Simulation summary

We ran r2SCAN+U on FeTiRuO6 in P-31c and found that its shear modulus of elasticity is 101 GPa, its modulus of elasticity in tension is 258 GPa, its Poisson's ratio σ is 0.28, its mass per unit volume is 5.34 g/cc, its modulus of hydrostatic compression is 191 GPa and its universal anisotropy is 0.22.